Computed values

Formula  Symmetry  Case  Functional  Remark  Formation energy per atom [eV per atom]  lab value
Bi2Te2Se  R-3m  -  MACE-MPA-0 (machine-learned potential)  doubtful: it includes the strain energy of another functional's geometry  -0.32  formation enthalpy -112 kJ/mol
Nb4N5  I4/m  -  PET-OMat-S (machine-learned potential)  -  -1.00  -
ZrAl2O5  Cmcm  -  DFT (PBEsol)  -  -3.16  -
Ta2NiSe5  Cmcm  sheet, 1 layer  MACE-MPA-0 (machine-learned potential)  doubtful: it includes the strain energy of another functional's geometry  -0.73  -